Computed values

HSEsol predicts that N₃Sc₂Y (Immm) has a theoretical minimum vertical band gap of 1.451 eV.
GGA-PBE predicts that a neutral Mg vacancy (V_Mg) in ordered Mg₀.₅Zn₀.₅O (R3m) (28-atom cell, chemical potentials of the pure elements) has an E_f of 8.17 eV.
GGA-PBE gives a neutral Y vacancy in YNi2Ge2 (I4/mmm) (25-atom cell) an electronic density of states near the Fermi level (within about 0.4 eV) of 0.699 states/eV per atom.
GGA-PBE predicts that the (010) surface of ZrO2 (Pca21) (10.2 Å film) has a surface energy of 1.56 J/m2. In experiments on ZrO2 (monoclinic, P21/c), the mean surface energy is 1.9 J/m² (surface enthalpy, derived from calorimetric data).
GGA-PBE predicts that GeSSn₂Te₂ (P3m1) (remark: doubtful: it includes the strain energy of another functional's geometry) has a formation energy of -0.21 eV atom⁻¹.
GGA-PBEsol gives β-Sn-type InSb (remark: doubtful) an electronic density of states near the Fermi level (within about 0.4 eV) of 0.454 states/eV per atom.
r2SCAN+rVV10 gives ordered Sn₀.₂₅Ge₀.₇₅ (11-20) (R3m) (d_slab = 8.3 Å, hydrogen termination) (remark: doubtful: it includes the strain energy of another functional's geometry) a γ (relative to bulk and molecular H₂) of 0.437 J/m2.
HSE predicts that Ga₂GeO₇Si (Cm) has a theoretical band gap of 4.76 eV.
GGA-PBE predicts that GeN₄SiSn (P2₁/m) has a lattice constant a of 8.214 Å, a b lattice parameter of 3.145 Å, a unit-cell parameter c of 8.309 Å, a crystal density of 4.898 g/cm^3, a mean nearest-neighbour (NN) spacing of 1.819 Å and a β (conventional cell) of 119.5 degrees.
LAK gives B20 RuSi (001) (9.4 Å thick layer) (remark: doubtful: it includes the strain energy of another functional's geometry) a surface energy of 2.03 J/m2.
GGA-PBEsol predicts that cubic CsF₃Pb has a lattice constant a of 4.805 Å, a crystal density of 5.945 g/cm^3, a mean nearest-neighbour (NN) spacing of 2.601 Å and an average nearest-neighbor distance around Pb (CN = 6) of 2.402 Å. Experimentally, it has a = 4.81 Å (perovskite, high-temperature form) and a density of 6 g/cm³.
optB86b-vdW predicts that a neutral Pd-on-Na antisite (Pd_Na) in C₂Na₂Pd (P-3m1) (-2% biaxial epitaxial strain on (0001) (ordered-phase indexing), 30-atom simulation cell) (remark: doubtful) has a net spin magnetic moment per cell of 0.985 μ_B.
RPBE predicts that CoCu (11-20) (P-6m2) (4.9 Å thick layer) has a work function Φ of 4.27 eV.
GGA-PBE predicts that F₂HNa₃ (100) (C2/m) (5.0 Å thick layer) has an ionization energy of 4.30 eV.
PET-OMat-S (machine-learned potential) predicts that AlGa₂In₂P₅ (Cm) has a formation energy of -0.37 eV atom⁻¹.
GGA-PBEsol gives the (110) surface of GaSnTe2 (P4/mmm) (15.2 Å film) an electronic density of states near the Fermi level (within about 0.2 eV) of 0.486 states/eV per atom.